Computed values

formula	space group	case	theory	remark	CBM depth below vacuum [eV]
(100) orthorhombic Sn2SiGe3 surface	No. 44	hydrogen-terminated film, 4.2 Å thick	PBEsol	-	3.68
CdSe	-	(110) surface slab, thickness ≈ 13 Å	MS2	-	4.50
Hf3S4Se2	-	sheet	r2SCAN	doubtful	4.98
(001) orthorhombic SrCuO2 surface	No. 63	8.0 Å slab	PBE	-	3.39
Ga2AlAs3	I-4m2	(100) surface, 6.1 Å film	LAK	-	4.66
HfZrO4	P-421m	(001) surface, 6.4 Å film	PBEsol	-	2.38
chromatite (CaCrO4)	-	(110) surface plane, 5.2 Å slab	r2SCAN+rVV10	doubtful	4.81
TlI	-	(110) surface slab, thickness ≈ 15 Å	PBEsol	-	3.92
Lu2O3	-	(0001) surface slab, approx. thickness 12 Å, Se instead of the outermost O	LAK	-	4.76
(001) orthorhombic CdSbS2Cl surface	No. 62	6.4 Å slab	MS2	-	4.43
rhombohedral ordered InSe0.5S0.5	No. 160	atomically thin sheet, 1L	HSE06@PBE	doubtful	4.08
(11-20) rhombohedral HgZnSeTe surface	No. 160	8.8 Å slab	HSE06	-	4.01